First-principles data

Calculations on Ga3AlNP3 (space group Amm2, #38) with SevenNet-0 (machine-learned potential) yield a V/N of 18 Å³ per atom.
With DFT-LDA, we obtain for HfPt2SSe5 (space group Cm, #8) a calculated E_gap of 0.5 eV.
With PBEsol0, we obtain for Ga4TeSe3 (space group Cm, #8) a calculated E_gap of 2.1 eV.
Calculations on manganese metal (space group P63/mmc, #194) (at 5 GPa) with GGA-PBEsol yield a near-Fermi-level density of states (DOS, window half-width ≈ 0.2 eV) of 1.293 states/eV per atom.
Calculations on Sc3RuIr2Al3 (space group P-62m) (-2.4% uniaxial strain along [0001]) with LAK yield a near-Fermi-level density of states (DOS, window half-width ≈ 0.2 eV) of 0.732 states/eV per atom.
With r²SCAN, we obtain for Sc4Sb2PSe (space group P4/mmm, #123) a unit-cell edge length a of 5.652 Å, a unit cell dimension c of 5.659 Å, a calculated density of 4.898 g/cc and an average distance from each atom to its closest neighbor of 2.826 Å.
With r²SCAN, we obtain for SrNiCuAu (space group Pm, #6) (under biaxial strain of -0.5% in the (100) plane) a unit-cell edge length a of 5.766 Å, a b of 4.257 Å, a unit cell dimension c of 7.194 Å, a calculated density of 8.110 g/cc, an average distance from each atom to its closest neighbor of 2.579 Å and a d_min(Au–first shell) of 2.496 Å.
With HISS, we obtain for Sb2InSn (space group P4/mmm, #123) (under biaxial strain of -2% in the (001) plane) (remark: doubtful) an E_strained − E_unstrained of 12.31 meV atom⁻¹.
With GGA-PBEsol, we obtain for La2Y3PdPt (space group P-1, #2) (+1.5% biaxial strain parallel to (001), zero out-of-plane strain) a near-Fermi-level density of states (DOS, window half-width ≈ 0.4 eV) of 1.192 states/eV per atom, an E_strained − E_unstrained of 4.537 meV atom⁻¹ and an avg. in-plane stress (+ = tension) of 1.743 GPa.
Calculations on Al2B4PAs5 (space group Cm) with r²SCAN yield a harmonic mean of the directional hole effective masses of 0.351 m0.
Calculations on Yb6TaO12 (space group R-3, #148) with GGA-PBEsol yield a near-Fermi-level density of states (DOS, window half-width ≈ 0.4 eV) of 0.500 states/eV per atom.
With r²SCAN, we obtain for YPd5Al4 (space group P4/mmm, #123) (-0.75% uniaxial strain parallel to [100]) a unit cell dimension c of 16.02 Å, a calculated density of 7.850 g/cc, an average distance from each atom to its closest neighbor of 2.665 Å, a d_min(Pd–first shell) of 2.601 Å and a d_max from Pd to its first coordination shell of 3.119 Å.
With r²SCAN, we obtain for Cs2TlAlCl6 (space group Fm-3m, #225) (under biaxial strain of +1.5% in the (111) plane) a calculated minimum direct band gap of 4.695 eV.
With HSE, we obtain for Pt10InPb (space group Pmmm) a near-Fermi-level density of states (DOS, window half-width ≈ 0.4 eV) of 0.585 states/eV per atom.
Calculations on BeCdO2 (space group I-42d, #122) with PET-OMat-S (machine-learned potential) yield a bulk elastic modulus of 137 GPa.
With PBEsol0, we obtain for LiNbO3-type lithium tantalate a calculated minimum direct band gap of 6.004 eV. In experiments on it, the smallest direct gap is 4.9 eV (298 K).
With SCAN0, we obtain for SrGe3Te4 (space group Pm, #6) a calculated E_gap of 1.6 eV.
With GGA-PBEsol, we obtain for ZrNi2In5 (space group I4/mmm, #139) a calculated E_gap of 0.0 eV.
Calculations on Hg7Se5Te2 (space group R3m, #160) (under biaxial strain of +1.5% in the (0001) plane) with GGA-PBEsol yield a V/N of 31 Å³ per atom.
With HSE, we obtain for Sr4MgZnSb4 (space group Cm, #8) (under biaxial strain of +1.5% in the (001) plane) a calculated E_gap of 1.1 eV.
With r²SCAN, we obtain for Ti6Co5Ir (space group Immm) (+2% uniaxial strain along [010]) a near-Fermi-level density of states (DOS, window half-width ≈ 0.4 eV) of 0.643 states/eV per atom, a spin polarization around the Fermi energy of 64.72 %, a largest atomic spin magnetic moment of 1.478 μ_B, an E_strained − E_unstrained of 3.453 meV atom⁻¹ and a uniaxial tensile stress (negative in compression) of 4.060 GPa.
With r²SCAN, we obtain for Mo7Ru (space group Im-3m, #229) a bulk elastic modulus of 276 GPa.
With AM05, we obtain for IrPtNi2Al4 (space group I4mm, #107) (+1.5% uniaxial strain parallel to [110]) a calculated E_gap of 0.0 eV.
Calculations on ZrNbSnS6 (space group P3m1) with HSE yield a near-Fermi-level density of states (DOS, window half-width ≈ 0.2 eV) of 0.181 states/eV per atom.
Calculations on ZrRu3N4 (space group Cmmm, #65) (at 6 GPa) with rev-vdW-DF2 yield a near-Fermi-level density of states (DOS, window half-width ≈ 0.2 eV) of 0.924 states/eV per atom.
With PBEsol+SOC, we obtain for Co5CuAl4 (space group P4/mmm, #123) (at 2.5 GPa) a magnetic moment of 0.1 μB/atom.
With rMS-RPBEl, we obtain for In2Sc3Ga2As7 (space group I4mm, #107) a near-Fermi-level density of states (DOS, window half-width ≈ 0.4 eV) of 0.357 states/eV per atom.
Calculations on In2AsP (space group P4/mmm) (+2.25% shear strain between [001] and [110]) with HSE yield a near-Fermi-level density of states (DOS, window half-width ≈ 0.2 eV) of 0.427 states/eV per atom and an average Fermi velocity of 7.796 10⁵ m/s.
Calculations on VOBr3 (space group Aem2) with HSE06+D3(BJ) yield a calculated E_gap of 3.1 eV.
With MACE-MPA-0 (machine-learned potential), we obtain for Ti3FeAl4 (space group P4/mmm, #123) a bulk elastic modulus of 132 GPa.
Calculations on Ca2MgAg4Ga3 (space group P-4m2, #115) with BLYP (remark: doubtful: it includes the strain energy of another functional's geometry) yield a formation energy per atom of -0.3 eV/atom.
Calculations on Ni3Au2AgGa2 (space group Amm2, #38) with r²SCAN yield a near-Fermi-level density of states (DOS, window half-width ≈ 0.2 eV) of 0.539 states/eV per atom.